a free-standing (010) film of 2 cation layers cut from polar orthorhombic (Pca21) HfO2, polar axis c, with 2 × (O replaced by 2 F) on each face per 26 Å² cell
functional: one-shot HSE06 on r2SCAN+rVV10 orbitals and geometries
remark: not checked against measurements; it may have no barrier to the lower form; only metastable; the k-mesh can miss a band edge
ionization energy averaged over both surfaces: 11.29 eV
mean electron affinity of the two faces: 3.80 eV
calculated Eg (counting any surface states): 7.5 eV

a free-standing (101) film of 8 cation layers cut from polar orthorhombic (Pca21) Hf0.5Zr0.5O2, polar axis c, Hf and Zr in alternate planes, with 1 HF taken up on each face per 37 Å² cell
functional: r2SCAN+rVV10
remark: not checked against measurements; it may have no barrier to the lower form; sensitive to the arrangement of H; only metastable; the k-mesh can miss a band edge
ionization energy at the positive polar face: 5.97 eV
VBM depth below the vacuum level of the negative polar face: 8.18 eV
electron affinity of the positive polar surface: 2.62 eV
E_vac − E_CBM at the negative polar face: 4.83 eV
calculated Eg (counting any surface states): 3.4 eV